Simulation summary

A neutral I interstitial in CsIO3 (R3m) (relative to the pure elements, supercell of 35 atoms) was studied in PBE (remark: doubtful: it includes the strain energy of another functional's geometry), where its formation energy equals 3.3 eV.
A neutral C vacancy defect in Ti3CN2 (P-3m1) (relative to the pure elements, supercell of 24 atoms) was studied in revPBE (remark: doubtful: it includes the strain energy of another functional's geometry), where its formation energy equals 1.0 eV.
A neutral Al vacancy in Hf4AlN3 (P63/mmc) (48-atom cell, from the pure elements) was studied in r2SCAN (remark: doubtful: it includes the strain energy of another functional's geometry), where its formation energy equals 3.5 eV.
A neutral Cu vacancy defect in CuRh2S4 (I4_1/amd) (relative to the pure elements, supercell of 28 atoms) was studied in SevenNet-0 (machine-learned potential), where its formation energy equals 0.6 eV.
A neutral interstitial Li atom in Ge2Si3C3Sn2 (Cm) (relative to the pure elements, supercell of 30 atoms) was studied in PET-OMAD-S (machine-learned potential), where its formation energy equals 0.1 eV.
Within r2SCAN, a neutral As vacancy defect in a sheet of TaAsBr (relative to the pure elements, supercell of 36 atoms) (remark: doubtful: it includes the strain energy of another functional's geometry) is found to have a formation energy of 1.3 eV.
A neutral Zr interstitial in BaZrTe6 (Amm2) (relative to the pure elements, supercell of 32 atoms) was studied in SevenNet-0 (machine-learned potential) (remark: doubtful: it includes the strain energy of another functional's geometry), where its formation energy equals 0.1 eV.
A neutral W vacancy in WMoTe4 (Pmma) (24-atom cell, from the pure elements) was studied in rev-vdW-DF2 (remark: doubtful), where its formation energy equals 2.4 eV.
Within r2SCAN, a neutral Si-on-W antisite in tetragonal WSi2 (I4/mmm) (27-atom cell, W-rich) (remark: doubtful: it includes the strain energy of another functional's geometry) is found to have a formation energy of 5.8 eV.
A neutral Na vacancy defect (14-fold site) in NaPt3B (P6/mmm) (relative to the pure elements, supercell of 30 atoms) was studied in AM05 (remark: doubtful: it includes the strain energy of another functional's geometry), where its formation energy equals 1.6 eV.
A neutral Al interstitial in InGaAlP3 (P3m1) (relative to the pure elements, supercell of 24 atoms) was studied in PBEsol (remark: doubtful), where its formation energy equals 2.4 eV.
Within SevenNet-0 (machine-learned potential), a neutral Al interstitial in NiAl4 (R-3m) (supercell size: 35 atoms, chemical potential limit: Al-rich) is found to have a formation energy of 1.4 eV.
A neutral O vacancy defect (5-fold site) in K3TaO8 (I-42m) (relative to the pure elements, supercell of 24 atoms) was studied in r2SCAN, where its formation energy equals 0.0 eV.
A neutral Sn vacancy defect in SrInSn (P6_3/mmc) (relative to the pure elements, supercell of 36 atoms) was studied in SCAN (remark: doubtful: it includes the strain energy of another functional's geometry), where its formation energy equals 1.4 eV.
A neutral Mn interstitial in Na2Mn2CS (P4mm) (relative to the pure elements, supercell of 24 atoms) was studied in PBEsol (remark: doubtful), where its formation energy equals 0.6 eV.
Neutral As on the Ga site (site 3 of 3) in GaAlAs2 (Cm) (relative to the pure elements, supercell of 36 atoms) was studied in PBEsol, where its formation energy equals 1.9 eV.
A neutral interstitial H atom in Bi2VAsO8 (C2) (relative to the pure elements, supercell of 24 atoms) was studied in PBE, where its formation energy equals 0.6 eV.
Within PBE, a neutral P vacancy defect in CaAg2P2 (I4/mmm) (relative to the pure elements, supercell of 25 atoms) is found to have a formation energy of 0.1 eV.
Within SevenNet-l3i5 (machine-learned potential), a neutral Zr vacancy defect in C49 ZrSi2 (supercell size: 30 atoms, chemical potential limit: Si-rich) is found to have a formation energy of 2.0 eV.
A neutral Nb-on-Mo antisite in TiNb2MoN4 (P-3m1) (32-atom cell, from the pure elements) was studied in MACE-MPA-0 (machine-learned potential), where its formation energy equals -1.4 eV.
A neutral Ni vacancy defect (next to 4 Fe and 8 Ni) in FePtNi6 (P4/mmm) (relative to the pure elements, supercell of 32 atoms) was studied in PBE, where its formation energy equals 1.7 eV.
Within PBE, a neutral Al vacancy defect (4-fold site) in Ga2Al2GeO8 (Cm) (relative to the pure elements, supercell of 26 atoms) is found to have a formation energy of 12.0 eV.
A neutral Sc interstitial in Y2Sc3N5 (C2/m) (30-atom cell, from the pure elements) was studied in PBEsol, where its formation energy equals 5.0 eV.
Within MACE-MPA-0 (machine-learned potential), a neutral O vacancy defect (site 4 of 4) in HfTiO4 (P2_1) (relative to the pure elements, supercell of 24 atoms) is found to have a formation energy of 4.5 eV.